* fcc Al Σ9 (221)/[1-10] symmetric tilt GB with Hg substituted for Al, 1 Hg/(0.48 nm² GB), tension ⊥ GB, T = 0 K, fixed lateral cell, 80-site bicrystal, min. width 5.6 Å, GB–GB distance 14 Å, ε vs. clean bicrystal length, tension > 0: r2SCAN meta-GGA tensile stress at 0% strain -1.2 GPa, tensile stress at 3% strain 2.4 GPa, tensile stress at 6% strain 4.8 GPa, tensile stress at 9% strain 6.5 GPa, tensile stress at 12% strain 7.4 GPa
* the reaction Al(N(CH3)2)Cl* → AlCl* + N(CH3)2* on Al/Ru-terminated RuAl(110): RPBE//rev-vdW-DF2 (remark: this method puts whole depositions too far uphill) ΔEr (each adsorbed species calculated separately) 0.40 eV
* amorphous indium gallium zinc oxide with an atomic ratio of In:Ga:Zn = 1:4:1, Ga atom (bonded to 5 O at 1.85 to 2.00 Å), pristine structure from quench run 4: r2SCAN with semicore states (remark: such values missed their lab check; a learned potential made the glass) nuclear quadrupole coupling constant C_Q of ⁷¹Ga -8.3 MHz
* monoclinic ZrO2 (P21/c), Nb on Zr's site next to interstitial F, charge -1, spin 1/2, about C1 symmetry, nucleus: Zr with 7 O at 2.06 to 2.24 Å, 3.42 Å from the atom with the most spin: HSE06 hybrid DFT (remark: not checked against measurements) ⁹¹Zr quadrupole coupling constant CQ -25.8 MHz, EFG asymmetry parameter η 0.27